Relaxed structures from a DFT study of a Si vacancy near the interface of SiO2 on 4H-SiC(1-100)

They can include metastable forms and reference structures, such as a clean host or a free molecule. Learned potentials proposed many of the starting structures, and made any amorphous part.

A periodic cell (C80H4O69Si111, charge -2, net moment 2 μB), relaxed in r2SCAN:
264
Lattice="12.3112 0 0 0 10.0772 0 -0.1149 0.7693 25.09" pbc="T T T"
C 4.605 7.201 0.144
Si 7.62 5.179 0.192
Si 4.525 5.286 0.174
C 7.758 7.074 0.197
C 1.491 7.195 0.23
H 3.031 10.047 0.172
Si 10.74 5.145 0.344
Si 1.472 5.304 0.316
C 10.743 7.04 0.364
C 6.064 4.583 1.036
Si 6.164 7.78 1.05
Si 6.082 2.703 1.133
Si 3.018 2.793 1.124
C 9.146 4.548 1.115
Si 3.057 7.774 1.127
Si 9.176 2.708 1.224
Si 12.281 2.661 1.156
C 12.292 4.543 1.162
C 3.027 4.685 1.17
Si 9.211 7.764 1.19
Si 12.279 7.769 1.181
C 3.037 9.642 1.193
C 12.227 9.647 1.188
C 6.159 9.665 1.154
C 9.185 9.661 1.173
Si 1.492 0.206 2.045
Si 4.584 0.214 2.027
C 1.515 2.098 2.026
C 4.538 2.111 1.998
Si 7.655 0.202 2.09
Si 10.715 0.195 2.097
C 7.619 2.098 2.06
C 10.731 2.089 2.064
C 6.145 7.131 2.837
Si 6.11 5.234 2.858
Si 9.162 5.223 2.9
Si 12.279 5.213 2.939
Si 3.033 5.262 2.936
C 3.054 7.148 2.899
C 9.207 7.117 2.932
C 12.288 7.112 2.928
Si 1.497 2.719 3.82
Si 4.551 2.722 3.795
Si 7.634 2.722 3.829
Si 10.724 2.715 3.829
C 1.503 4.605 3.826
C 4.574 4.613 3.789
C 7.63 4.604 3.785
C 10.718 4.602 3.799
Si 7.66 7.746 3.797
Si 10.747 7.742 3.822
Si 1.516 7.756 3.813
Si 4.597 7.766 3.772
C 1.493 9.644 3.818
C 7.659 9.636 3.84
C 10.728 9.63 3.847
C 4.585 9.652 3.805
Si 3.038 0.193 4.707
Si 6.115 0.202 4.712
Si 9.195 0.195 4.732
Si 12.269 0.194 4.723
C 3.025 2.088 4.697
C 6.086 2.091 4.677
C 9.181 2.088 4.702
C 12.262 2.09 4.699
C 4.59 7.135 5.548
Si 1.49 5.226 5.605
Si 4.571 5.239 5.572
Si 7.642 5.23 5.57
Si 10.728 5.234 5.583
C 1.518 7.125 5.582
C 7.661 7.127 5.564
C 10.747 7.123 5.581
Si 6.095 2.721 6.443
C 6.097 4.606 6.445
Si 6.125 7.761 6.448
Si 3.011 2.713 6.471
Si 9.181 2.72 6.473
Si 12.255 2.713 6.476
C 3.034 4.603 6.485
C 9.189 4.605 6.456
C 12.254 4.599 6.481
Si -0.026 7.745 6.477
Si 3.058 7.747 6.476
Si 9.207 7.752 6.464
C 3.038 9.637 6.49
C 6.129 9.648 6.488
C 9.204 9.642 6.498
C 12.27 9.634 6.494
C 4.56 2.091 7.329
C 7.627 2.092 7.322
C 1.468 2.071 7.358
C 10.721 2.091 7.375
Si 1.487 10.254 7.395
Si 4.582 10.272 7.368
Si 7.678 10.284 7.388
Si 10.739 10.272 7.404
Si 9.194 5.242 8.234
Si 6.093 5.255 8.208
C -0.026 7.126 8.233
C 6.136 7.148 8.204
C 9.217 7.131 8.219
Si 3.03 5.228 8.274
Si 12.234 5.237 8.265
C 3.071 7.123 8.263
C 7.621 4.609 9.046
Si 1.441 2.674 9.13
Si 4.553 2.72 9.087
Si 7.608 2.743 9.071
C 1.454 4.564 9.138
Si 1.51 7.716 9.144
Si 4.637 7.75 9.15
Si 7.7 7.787 9.097
C 4.605 9.634 9.145
Si 10.711 2.731 9.158
C 4.577 4.613 9.158
C 10.702 4.601 9.177
Si 10.731 7.74 9.173
C 1.485 9.606 9.188
C 10.738 9.643 9.185
C 7.719 9.678 9.193
C 3.011 2.037 9.919
C 6.074 2.104 9.965
C 9.122 2.173 9.953
Si 3.047 10.214 10.027
Si 6.149 10.298 10.014
C 12.241 2.044 10.093
Si 12.245 10.206 10.142
Si 9.275 10.378 10.115
Si 7.592 5.274 10.773
C 7.553 7.095 10.759
C 10.845 7.094 10.844
Si 1.436 5.167 10.915
C 1.576 7.051 10.912
Si 4.611 5.254 10.966
Si 10.674 5.305 10.978
C 4.712 7.152 10.959
Si 2.949 2.665 11.623
Si 5.965 2.743 11.712
Si 9.04 2.824 11.712
C 2.995 4.554 11.744
Si -0.005 7.637 11.723
C 6.142 4.607 11.822
C 9.056 4.682 11.753
Si 3.131 7.675 11.775
Si 6.329 7.87 11.833
C 3.077 9.548 11.816
C 6.239 9.746 11.8
Si 12.129 2.596 11.907
C 12.165 4.534 11.936
C -0.048 9.457 11.956
C 9.552 0.405 12.052
C 10.377 1.838 12.483
C 4.441 2.081 12.601
Si 7.723 0.486 12.733
C 1.508 1.97 12.662
C 7.478 2.291 12.652
Si 1.521 10.132 12.725
Si 4.612 10.274 12.66
Si 10.575 9.326 13.04
O 8.619 5.167 13.097
O 3.273 6.891 13.237
O 12.233 7.022 13.267
Si 2.939 5.306 13.439
O 6.814 7.569 13.409
Si 7.087 4.629 13.459
H 10.312 1.92 13.573
Si 0.026 5.427 13.584
O 9.489 8.13 13.574
O 7.266 3.042 13.891
O 2.038 2.466 13.965
Si 3.681 2.748 14.13
H 4.668 9.808 14.065
O 1.513 5.203 14.183
O 7.71 9.905 14.229
O 3.924 4.371 14.347
Si 8.013 8.291 14.272
O 1.783 9.662 14.263
O 11.072 9.836 14.543
O 11.358 5.059 14.828
O 6.485 5.294 14.775
O 4.152 2.077 15.506
O 2.996 7.752 15.748
Si 1.908 8.968 15.699
O 7.905 7.884 15.849
O 0.42 8.446 16.109
Si 11.38 9.355 16.057
Si 6.197 5.172 16.342
Si 11.429 4.641 16.38
O 11.153 3.043 16.472
O 5.236 6.434 16.679
O 10.152 8.629 16.796
O 2.423 10.097 16.763
Si 4.282 2.854 16.915
O 5.592 3.775 16.9
Si 4.114 7.551 16.91
O 11.706 0.556 16.975
O 7.632 5.167 17.035
O 0.565 4.913 17.1
O 3.08 3.903 17.183
O 10.284 5.407 17.211
Si 8.628 8.333 17.25
O 4.755 9.042 17.205
Si 11.83 2.026 17.53
O 1.064 2.432 17.781
Si 3.698 10.178 17.765
Si 1.631 3.95 17.865
O 4.299 1.598 17.954
Si 8.869 5.483 17.981
O 7.852 9.608 17.957
O 3.253 7.164 18.238
O 8.666 7.081 18.323
O 11.113 2.204 18.961
O 8.853 4.339 19.146
O 3.242 9.651 19.236
O 1.833 4.385 19.404
Si 8.048 10.194 19.492
Si 3.35 8.061 19.583
O 9.631 9.832 19.629
O 7.893 1.775 19.782
O 4.83 7.782 20.153
Si 8.554 3.238 20.325
O 11.718 8.192 20.334
O 2.098 7.652 20.489
O 7.04 9.304 20.458
Si 11.306 2.191 20.566
Si 10.701 9.402 20.757
Si 1.219 4.377 20.896
O 11.565 0.668 21.069
O 9.906 2.792 21.105
O 0.21 3.124 21.063
O 0.397 5.772 21.067
Si 0.622 7.378 21.078
Si 6.125 8.069 21.073
O 6.931 6.667 21.23
O 7.779 4.172 21.439
O 2.456 4.171 21.947
O 9.692 8.977 21.933
Si 7.799 5.646 22.165
O 9.239 6.432 22.324
O 5.497 8.357 22.525
O 0.61 7.933 22.577
Si 9.376 7.894 23.062
O 2.936 8.977 23.103
Si 2.741 4.529 23.502
Si 4.474 8.937 23.616
O 4.09 5.441 23.741
O 7.303 5.475 23.704
Si 1.409 8.812 23.656
O 0.768 10.325 23.683
O 4.961 10.506 23.726
O 7.637 0.909 23.85
O 10.485 0.878 23.883
O 1.448 5.44 23.895
O 7.997 8.254 23.878
H 10.679 5.513 24.018
O 10.654 8.127 24.034
Si 11.974 1.048 24.569
Si 6.163 1.126 24.557
Si 9.06 1.212 24.603
O 2.85 3.272 24.559
O 5.947 2.735 24.738
O -0.104 2.667 24.758
O 9.067 2.834 24.808

A periodic cell (C80H4O69Si111, charge -2, net moment 2 μB), relaxed in r2SCAN:
264
Lattice="12.3112 0 0 0 10.0772 0 -0.1149 0.7693 25.09" pbc="T T T"
C 4.618 7.197 0.15
Si 7.635 5.176 0.188
Si 4.542 5.283 0.17
C 7.773 7.08 0.203
C 1.502 7.188 0.235
H 3.051 10.035 0.167
Si 10.762 5.149 0.348
Si 1.491 5.297 0.311
C 10.755 7.041 0.37
C 6.087 4.58 1.045
Si 6.11 2.696 1.136
Si 3.041 2.786 1.116
C 9.165 4.545 1.119
Si 3.07 7.767 1.13
Si 6.175 7.777 1.056
Si -0.003 2.655 1.158
Si 9.197 2.701 1.223
C 0.002 4.54 1.167
C 3.048 4.68 1.174
Si 9.226 7.763 1.2
Si 12.293 7.764 1.186
C 3.057 9.635 1.19
C 12.247 9.643 1.187
C 6.18 9.66 1.154
C 9.205 9.658 1.173
Si 1.515 0.198 2.041
Si 4.605 0.207 2.024
C 1.543 2.091 2.021
C 4.564 2.105 1.995
Si 7.677 0.193 2.092
Si 10.736 0.19 2.097
C 7.646 2.089 2.061
C 10.755 2.085 2.063
C 6.162 7.119 2.844
Si 6.123 5.219 2.877
Si 9.193 5.214 2.917
Si 12.296 5.203 2.95
Si 3.06 5.252 2.945
C -0.011 7.104 2.935
C 3.07 7.14 2.904
C 9.22 7.111 2.94
Si 1.528 2.708 3.817
Si 4.584 2.711 3.801
Si 7.664 2.706 3.831
Si 10.754 2.704 3.835
C 1.527 4.597 3.831
C 4.598 4.601 3.797
C 7.656 4.594 3.792
C 10.74 4.592 3.806
Si 1.531 7.748 3.821
Si 7.676 7.736 3.814
Si 10.76 7.733 3.839
Si 4.615 7.753 3.783
C 1.516 9.637 3.811
C 4.609 9.642 3.797
C 7.68 9.624 3.838
C 10.748 9.623 3.844
Si -0.017 0.186 4.721
Si 3.063 0.183 4.705
Si 6.137 0.186 4.715
Si 9.215 0.18 4.739
C -0.015 2.083 4.697
C 3.059 2.081 4.695
C 6.124 2.08 4.685
C 9.212 2.078 4.707
Si 1.519 5.226 5.617
Si 4.601 5.225 5.588
Si 7.67 5.224 5.59
Si 10.747 5.224 5.599
C 1.533 7.12 5.584
C 4.609 7.122 5.557
C 7.676 7.115 5.575
C 10.757 7.115 5.595
Si -0.025 2.707 6.486
Si 3.058 2.703 6.482
Si 6.138 2.699 6.47
Si 9.219 2.702 6.497
C -0.03 4.594 6.484
C 3.065 4.593 6.489
C 6.131 4.587 6.459
C 9.213 4.59 6.47
Si -0.011 7.741 6.488
Si 3.072 7.738 6.487
Si 6.142 7.74 6.474
Si 9.216 7.737 6.497
C -0.016 9.631 6.478
C 3.062 9.629 6.475
C 6.143 9.628 6.475
C 9.223 9.627 6.494
C 4.604 2.072 7.332
C 1.509 2.078 7.351
C 7.675 2.069 7.35
C 10.762 2.083 7.38
Si 1.516 10.258 7.378
Si 4.607 10.251 7.372
Si 7.683 10.252 7.387
Si 10.764 10.262 7.396
Si 6.137 5.223 8.245
C -0.015 7.123 8.235
C 6.149 7.113 8.223
Si 3.066 5.22 8.292
Si 9.217 5.222 8.27
Si 12.264 5.236 8.283
C 3.076 7.114 8.262
C 9.215 7.112 8.252
Si 1.496 2.697 9.134
Si 4.618 2.693 9.104
Si 7.678 2.698 9.136
C 1.497 4.587 9.142
C 7.664 4.573 9.086
C 1.51 9.627 9.144
C 4.616 9.607 9.131
C 7.696 9.622 9.148
Si 10.756 2.719 9.186
C 4.621 4.584 9.168
C 10.735 4.594 9.189
Si 1.514 7.735 9.151
Si 4.639 7.72 9.159
Si 7.69 7.737 9.176
Si 10.744 7.738 9.188
C 10.769 9.639 9.152
C 3.064 2.039 9.911
C 6.131 2.051 9.983
C 9.21 2.099 10.014
Si 3.07 10.214 10.011
Si 6.16 10.238 10.041
C -0.005 2.097 10.099
Si -0.024 10.265 10.083
Si 9.235 10.271 10.052
Si 7.648 5.21 10.848
Si 1.482 5.247 10.918
C 7.5 7.037 10.862
C 1.532 7.13 10.925
C 4.667 7.098 10.939
C 10.827 7.105 10.857
Si 4.668 5.208 10.998
Si 10.709 5.309 11.002
Si 3.054 2.684 11.614
C 3.037 4.573 11.742
Si 6.112 2.62 11.768
Si 9.215 2.662 11.836
C 9.129 4.57 11.792
Si 3.108 7.687 11.769
Si 12.223 7.754 11.777
C 3.078 9.559 11.781
C 6.163 9.653 11.797
C 9.266 10 11.835
Si 0.003 2.769 11.922
C 6.212 4.505 11.869
C -0.041 4.651 11.916
Si 6.181 7.799 11.903
C -0.01 9.624 11.872
C 1.623 2.034 12.637
C 4.524 2.064 12.602
C 7.64 2.063 12.716
C 10.785 2.126 12.738
Si 1.569 10.204 12.666
Si 4.603 10.244 12.67
Si 10.79 10.322 12.782
Si 7.696 10.169 12.889
O 8.692 5.063 13.14
O 3.237 6.914 13.235
O 12.241 7.107 13.302
Si 2.972 5.318 13.446
Si 7.179 4.484 13.517
O 8.416 8.587 13.531
Si 0.072 5.512 13.588
O 6.111 7.526 13.566
H 10.735 2.533 13.756
O 7.357 2.891 13.918
O 2.125 2.498 13.95
Si 3.769 2.755 14.114
H 4.431 9.775 14.051
O 1.544 5.221 14.2
O 1.675 9.693 14.212
O 3.987 4.388 14.335
O 10.851 9.898 14.379
O 6.819 10.062 14.413
Si 7.146 8.452 14.499
O 11.369 5.104 14.796
O 6.639 5.145 14.868
O 4.18 2.067 15.497
Si 1.688 8.999 15.655
O 2.702 7.724 15.774
Si 11.11 9.434 15.892
O 7.383 7.956 16.042
O 0.164 8.546 16.007
Si 11.294 4.703 16.35
Si 6.073 5.172 16.362
O 5.002 6.394 16.446
O 10.969 3.115 16.464
O 9.833 8.703 16.546
O 2.228 10.105 16.739
Si 3.927 7.517 16.822
O 11.403 0.61 16.878
Si 4.173 2.845 16.904
O 5.459 3.796 16.968
O 2.923 3.862 17.087
O 0.404 4.936 17.147
O 10.083 5.483 17.079
O 4.568 9.02 17.076
Si 8.398 8.417 17.235
O 7.362 5.307 17.296
Si 11.645 2.05 17.474
O 0.895 2.422 17.694
Si 3.543 10.162 17.689
Si 1.496 3.926 17.814
O 4.132 1.581 17.933
Si 8.757 5.587 18
O 7.741 9.72 18.009
O 3.238 7.1 18.242
O 8.627 7.197 18.332
O 11.016 2.215 18.954
O 8.875 4.428 19.165
O 3.153 9.613 19.174
O 1.781 4.327 19.359
Si 8.014 10.262 19.528
Si 3.334 8.044 19.552
O 9.59 9.848 19.638
O 7.884 1.842 19.811
O 4.826 7.834 20.137
Si 8.557 3.305 20.322
O 11.71 8.209 20.346
Si 11.27 2.212 20.55
O 2.104 7.636 20.499
O 7.022 9.37 20.517
Si 10.679 9.418 20.746
Si 1.204 4.366 20.863
O 0.392 5.77 21.044
O 11.533 0.69 21.057
O 9.898 2.85 21.122
O 0.193 3.119 21.052
Si 0.619 7.377 21.069
Si 6.114 8.108 21.068
O 6.94 6.714 21.228
O 7.764 4.216 21.443
O 2.446 4.177 21.925
O 9.689 8.999 21.945
Si 7.798 5.685 22.158
O 9.246 6.45 22.338
O 5.489 8.344 22.534
O 0.616 7.913 22.58
Si 9.385 7.912 23.067
O 2.94 8.976 23.114
Si 2.751 4.524 23.48
Si 4.477 8.936 23.621
O 4.104 5.432 23.741
O 7.311 5.5 23.705
Si 1.411 8.8 23.651
O 0.777 10.316 23.68
O 4.973 10.503 23.733
O 7.655 0.905 23.853
O 10.502 0.879 23.885
O 1.465 5.436 23.894
O 8.006 8.253 23.898
H 10.704 5.509 24.025
O 10.662 8.138 24.043
O 2.867 3.272 24.549
Si 11.991 1.045 24.566
Si 6.18 1.122 24.556
Si 9.078 1.21 24.602
O 5.97 2.732 24.739
O -0.084 2.664 24.759
O 9.087 2.833 24.807

A periodic cell (C80H4O69Si111, charge -3, net moment 1 μB), relaxed in r2SCAN:
264
Lattice="12.3112 0 0 0 10.0772 0 -0.1149 0.7693 25.09" pbc="T T T"
Si 7.652 5.18 0.196
Si 4.55 5.281 0.165
C 7.789 7.084 0.213
C 1.514 7.189 0.235
C 4.623 7.195 0.174
H 3.064 10.035 0.168
Si 1.505 5.299 0.311
Si 10.78 5.152 0.358
C 10.772 7.043 0.386
C 6.101 4.583 1.043
Si 6.126 2.697 1.131
Si 3.055 2.79 1.11
C 9.183 4.55 1.126
Si 3.08 7.77 1.138
Si 6.19 7.779 1.063
Si 0.016 2.658 1.159
Si 9.216 2.706 1.225
C 0.021 4.543 1.171
C 3.062 4.682 1.174
Si 0.002 7.769 1.193
Si 9.244 7.769 1.208
C 3.074 9.639 1.192
C 12.267 9.648 1.19
C 6.197 9.662 1.155
C 9.224 9.664 1.177
Si 1.534 0.204 2.047
Si 4.623 0.213 2.025
C 1.563 2.096 2.022
C 4.58 2.111 1.992
Si 7.695 0.199 2.093
Si 10.757 0.197 2.1
C 7.663 2.095 2.058
C 10.775 2.091 2.064
C 6.186 7.126 2.848
Si 6.144 5.226 2.877
Si 9.218 5.223 2.921
Si 3.081 5.259 2.946
C 0.019 7.113 2.941
C 3.091 7.147 2.909
C 9.246 7.119 2.946
Si 0.011 5.211 2.953
Si 1.553 2.718 3.819
Si 4.607 2.721 3.799
Si 7.687 2.716 3.829
Si 10.779 2.714 3.836
C 1.553 4.607 3.834
C 4.621 4.611 3.796
C 7.679 4.604 3.79
C 10.767 4.602 3.807
Si 7.702 7.746 3.816
Si 10.79 7.743 3.841
Si 1.56 7.758 3.831
Si 4.639 7.763 3.785
C 1.542 9.648 3.817
C 7.704 9.635 3.839
C 10.775 9.633 3.847
C 4.633 9.652 3.797
Si 0.009 0.198 4.731
Si 3.09 0.195 4.712
Si 6.161 0.199 4.717
Si 9.241 0.193 4.74
C 0.011 2.095 4.697
C 3.085 2.093 4.696
C 6.147 2.093 4.681
C 9.236 2.09 4.702
Si 1.551 5.241 5.623
Si 4.63 5.24 5.589
Si 7.7 5.238 5.589
Si 10.782 5.238 5.601
C 1.573 7.135 5.591
C 4.64 7.136 5.556
C 7.709 7.13 5.574
C 10.798 7.128 5.592
Si 0.005 2.721 6.488
Si 3.087 2.72 6.485
Si 6.167 2.717 6.468
Si 9.25 2.716 6.493
C 0.004 4.609 6.485
C 3.098 4.612 6.493
C 6.161 4.604 6.455
C 9.245 4.605 6.461
Si 0.03 7.758 6.495
Si 3.114 7.754 6.502
Si 6.173 7.759 6.471
Si 9.257 7.754 6.486
C 0.015 9.647 6.488
C 3.096 9.645 6.482
C 6.171 9.646 6.476
C 9.253 9.642 6.492
C 1.541 2.096 7.349
C 4.634 2.093 7.333
C 7.704 2.088 7.338
C 10.791 2.095 7.372
Si 1.551 10.275 7.39
Si 4.639 10.271 7.384
Si 7.716 10.275 7.389
Si 10.789 10.276 7.413
Si 6.175 5.245 8.242
C 0.04 7.144 8.234
C 6.19 7.135 8.214
C 9.271 7.13 8.227
Si 3.105 5.245 8.302
Si 9.26 5.24 8.263
Si -0.008 5.257 8.29
C 3.135 7.138 8.283
Si 1.527 2.72 9.134
Si 4.65 2.723 9.105
Si 7.723 2.714 9.127
C 1.537 4.611 9.146
C 7.704 4.589 9.069
Si 7.749 7.77 9.125
C 4.654 9.634 9.149
C 7.726 9.65 9.142
Si 10.784 2.73 9.181
C 4.66 4.617 9.174
C 10.772 4.605 9.177
Si 4.707 7.748 9.194
Si 1.568 7.756 9.169
Si 10.795 7.756 9.188
C 1.554 9.647 9.154
C 10.795 9.656 9.166
C 3.099 2.064 9.91
C 6.165 2.084 9.976
C 9.242 2.107 9.999
Si 3.105 10.238 10.037
Si 6.199 10.27 10.043
C 0.03 2.115 10.083
Si 0.008 10.281 10.087
Si 9.255 10.256 10.13
Si 7.703 5.245 10.822
C 7.621 7.065 10.78
C 10.921 7.095 10.828
Si 1.523 5.278 10.928
C 1.616 7.159 10.942
Si 4.718 5.264 11.01
Si 10.769 5.326 10.993
C 4.794 7.154 11.002
Si 3.076 2.715 11.613
Si 6.128 2.706 11.742
C 3.082 4.609 11.746
Si 9.254 2.715 11.798
C 9.172 4.612 11.77
Si 3.196 7.717 11.8
Si -0.04 7.776 11.774
C 3.119 9.589 11.829
C 6.224 9.709 11.826
Si 0.026 2.789 11.909
C 6.254 4.575 11.857
C 0.006 4.668 11.915
Si 6.476 7.862 11.928
C 0.008 9.646 11.856
C 9.236 9.839 11.868
C 1.646 2.05 12.631
C 4.561 2.103 12.588
C 7.65 2.186 12.674
C 10.797 2.161 12.671
Si 1.564 10.216 12.703
Si 4.653 10.284 12.673
Si 10.748 10.345 12.736
Si 7.766 10.395 12.725
O 8.737 5.089 13.127
O 3.343 6.935 13.269
O -0.016 7.116 13.284
Si 7.211 4.556 13.515
Si 3.005 5.346 13.457
O 7.054 7.555 13.479
Si 0.091 5.527 13.599
H 10.755 2.519 13.707
O 2.153 2.535 13.935
O 7.367 2.955 13.904
Si 3.793 2.782 14.099
H 4.665 9.836 14.083
O 1.575 5.251 14.197
O 1.658 9.682 14.237
O 4.02 4.407 14.335
O 7.714 9.903 14.291
O 10.911 10.143 14.334
Si 8.051 8.324 14.6
O 9.647 8.108 14.724
O 11.38 5.099 14.788
O 6.623 5.184 14.863
O 4.196 2.072 15.472
Si 1.456 8.94 15.662
Si 10.785 9.211 15.689
O 2.518 7.681 15.806
O -0.058 8.4 15.846
O 7.481 8.013 16.128
Si 11.21 4.671 16.334
Si 5.988 5.217 16.338
O 4.914 6.441 16.349
O 10.906 3.085 16.415
O 11.429 0.523 16.658
Si 3.817 7.54 16.768
O 2.002 10.017 16.795
Si 4.08 2.868 16.872
O 5.354 3.843 16.954
O 2.818 3.877 16.993
O 9.963 5.439 17.035
O 9.813 8.924 17.021
O 4.413 9.066 16.98
O 0.295 4.926 17.176
Si 11.598 1.916 17.324
O 7.245 5.355 17.316
Si 8.361 8.423 17.439
O 0.833 2.393 17.619
Si 3.374 10.161 17.649
Si 1.407 3.893 17.767
O 3.948 1.595 17.884
Si 8.668 5.561 18.002
O 3.264 7.101 18.246
O 7.534 9.637 18.213
O 8.569 7.13 18.472
O 10.992 2.098 18.849
O 8.776 4.363 19.13
O 3.123 9.613 19.169
O 1.773 4.295 19.309
Si 3.332 8.052 19.546
O 9.508 9.862 19.716
Si 7.928 10.249 19.662
O 7.789 1.827 19.904
O 4.814 7.865 20.175
Si 8.528 3.276 20.324
O 11.691 8.185 20.345
Si 11.267 2.168 20.429
O 2.101 7.627 20.492
O 6.997 9.379 20.726
Si 10.67 9.411 20.734
Si 1.191 4.341 20.81
O 11.55 0.67 21.009
O 9.91 2.818 21.038
O 0.175 3.095 20.959
O 0.396 5.753 21.021
Si 0.614 7.364 21.051
Si 6.092 8.075 21.133
O 6.923 6.679 21.246
O 7.799 4.2 21.482
O 2.416 4.16 21.912
O 9.733 9.003 21.981
Si 7.812 5.675 22.169
O 9.253 6.454 22.347
O 0.626 7.898 22.571
O 5.464 8.229 22.609
Si 9.406 7.911 23.079
O 2.945 8.98 23.128
Si 2.743 4.521 23.461
Si 1.411 8.791 23.643
Si 4.475 8.917 23.647
O 4.099 5.43 23.735
O 7.33 5.497 23.721
O 0.782 10.309 23.676
O 5.006 10.476 23.721
O 7.675 0.908 23.857
O 10.519 0.882 23.891
O 1.467 5.437 23.894
O 8.028 8.259 23.911
H 10.721 5.515 24.034
O 10.684 8.13 24.059
O 2.872 3.276 24.543
Si 12.008 1.047 24.566
Si 6.198 1.115 24.553
Si 9.097 1.215 24.605
O 5.979 2.726 24.736
O -0.063 2.666 24.762
O 9.106 2.839 24.809
